Compound & Case & Functional & ¹⁷O nuclear quadrupole coupling e²Qq/h [MHz] & Voronoi spin population of the atom [electrons] \\
\hline
4H-SiC & Ga$_\text{Si}$–O$_\text{i}$ pair, 4H polytype, charge 0, spin 1/2, on the quasi-cubic site of Si, about Cs symmetry, nucleus: O with 1 C at 1.35 Å, 1 Si at 1.65 Å and 1 Ga at 2.01 Å, part of the defect, 1.35 Å from the atom with the most spin & r2SCAN on HSE06 geometries & 8.01 & 0.095 \\